Simulation summary

When Y$_{2}$FeAlC (P4/mmm) is calculated with r2SCAN+SOC, the Fe orbital moment for magnetization along the a axis is 0.028 μ_B. When Cr$_{3}$NbS$_{8}$ (R-3m) is calculated with r2SCAN+SOC, the m$_{L}$(Cr) with spins along the c direction is -0.018 μ_B and the Cr orbital moment for magnetization along the a axis is -0.021 μ_B. We ran r2SCAN+SOC on Fe3Rh2Pd3 (Pmmm) and found that its m$_{L}$(Rh) with spins along the c direction is 0.069 μ_B and its Rh orbital moment for magnetization along the a axis is 0.062 μ_B. We ran r2SCAN+SOC on FeCoGe4 (I4/mcm) and found that its Fe orbital moment for magnetization along the a axis is 0.055 μ_B. When TiMnGa (P6$_{3}$/mmc) is calculated with r2SCAN+SOC, the m$_{L}$(Ti) with spins along the c direction is -0.018 μ_B, the m$_{L}$(Mn) with spins along the c direction is 0.011 μ_B, the Ti orbital moment for magnetization along the a axis is -0.021 μ_B and the Mn orbital moment for magnetization along the a axis is 0.009 μ_B. When MnAuSb2 (Pm) is calculated with r2SCAN+SOC, the manganese orbital moment m$_{orb}$ for the [0.30 0 1] spin direction is 0.031 μ_B and the manganese orbital moment m$_{orb}$ for the [1 0 0.02] spin direction is 0.013 μ_B. We ran r2SCAN+SOC on Y$_{2}$CrGaC (P4/mmm) and found that its m$_{L}$(Cr) with spins along the c direction is -0.015 μ_B. When C$_{6}$H$_{14}$Cl$_{2}$FeNO$_{5}$ (P-1) is calculated with r2SCAN+SOC, the iron orbital moment m$_{orb}$ for the [0.46 1 −0.21] spin direction is 0.027 μ_B and the iron orbital moment m$_{orb}$ for the [0.95 0.10 1] spin direction is 0.021 μ_B. When Co$_{3}$GaGe$_{2}$ (P6/mmm) is calculated with r2SCAN+SOC, the m$_{orb}$(Ga) for M ∥ b is -0.005 μ_B. We ran r2SCAN+SOC on FeNi$_{2}$Ir$_{3}$ (C2/m) and found that its iron orbital moment m$_{orb}$ for the [−0.23 0 1] spin direction is 0.081 μ_B, its nickel orbital moment m$_{orb}$ for the [−0.23 0 1] spin direction is 0.040 μ_B and its m$_{orb}$(Ni) for M ∥ b is 0.007 μ_B. When FeRh$_{5}$Ga$_{4}$ (P4/mmm) is calculated with r2SCAN+SOC, the m$_{L}$(Fe) with spins along the c direction is 0.051 μ_B and the Fe orbital moment for magnetization along the a axis is 0.052 μ_B. When Sc3Fe7Ga2 (R-3m) is calculated with r2SCAN+SOC, the m$_{L}$(Ga) with spins along the c direction is 0.000 μ_B and the Ga orbital moment for magnetization along the a axis is -0.002 μ_B.